Calculated properties

According to DFT-PBEsol, AuCdSn₈ in C222, No. 21 has a calculated band-gap energy of 0.00 eV.
According to DFT-PBE, InGaAl₂P₄(010) in Cm, No. 8 (3.9 Å thick) has a calculated band-gap energy of 2.04 eV.
At the hybrid DFT (HSE06) level, 3C-SiC(110) (7.7 Å film with H-terminated surfaces) shows a calculated band-gap energy of 3.03 eV. Measurements on bulk SiC (3C, F-43m) find a band gap of 2.3 eV (indirect).
According to HSE06@PBE, Si(110) in C2/m, No. 12 (6.5 Å film with H-terminated surfaces) has a calculated band-gap energy of 2.80 eV. Experimentally, bulk Si (diamond structure, Fd-3m) has a band gap of 1.1 eV (0 K).